Calculated properties

| compound | symmetry | case | method | remark | result |
|---|---|---|---|---|---|
| AsGaSiTe | P3m1 | 2D sheet, 1 monolayer | rev-vdW-DF2 | doubtful | computed E_g 1.1 eV |
| Cd3PbS4 | Pm | neutral Cd on the Pb site (Cd_Pb), 32-atom supercell, referenced to the pure elements | HSE | doubtful: it includes the strain energy of another functional's geometry | ΔE_f -0.9 eV |
| Mo6Ti | Fmmm | - | HSE | - | computed E_g 0.0 eV |
| Bi2SiTi4 | I4/mcm | - | MACE-MPA-0 (machine-learned potential) | - | lowest zone-center optical phonon frequency (negative if imaginary) 69.63 cm-1 |
| Br2Cl4KMoRb | C2 | - | WC | - | DOS within ~0.4 eV of E_F 0.415 states/eV per atom; spin polarization around the Fermi energy 99.86 %; largest single-site spin moment (m_max) 1.286 Bohr magnetons |
| rock-salt LuS | Fm-3m | Cl replacing S (Cl_S), x_Cl = 25% | optB88-vdW | - | DOS within ~0.4 eV of E_F 0.477 states/eV per atom |
| BiCsSTe | R3m | - | HSE | doubtful | hole conductivity effective mass (directional harmonic mean) 0.653 m_0 |
| Mo2N4TiV | P-6m2 | C replacing N (C_N) (next to 3 Mo and 3 V), sublattice concentration 1/16 | optB88-vdW | - | DOS within ~0.4 eV of E_F 0.415 states/eV per atom |